Task: estimate the r²SCAN+rVV10 result for a surface Y atom (bonded to 5 O and F, and to O of the adsorbate; 1.2 Å below the adsorbate-free surface's top heavy atom) beside reacted MoO2Cl2 (split into ClMoO2 (on O and Y) and Cl (on Y)) on fluorinated bixbyite Y2O3(111) at a bridging F coverage of 3.1 nm⁻² (0.52 nm⁻² coverage) (remark: other products may be lower).
Answer: minimum bond distance r_min(Y–O) 2.16 angstrom, distance from Y to its farthest bonded O neighbor 2.78 angstrom, length of the Y–F bond 2.33 angstrom and bond length between surface Y and adsorbate O 2.55 angstrom